Within PET-MAD-S 1.6 (machine-learned potential), Tl2ThSnS4 (space group P2/m) is found to have a lowest optical phonon frequency at Γ (imaginary shown as negative) of 23.34 cm^-1. Na2Li2SnO4 (space group C2/m) was studied in SevenNet-0 (machine-learned potential), where its volume per atom equals 12.4 Å^3/atom.